When the (001) facet of WHfO<sub>4</sub> (space group P2<sub>1</sub>/c, monoclinic) (film thickness 10.2 Å) is calculated with DFT (LDA), the surface energy σ is 1.07 J m⁻².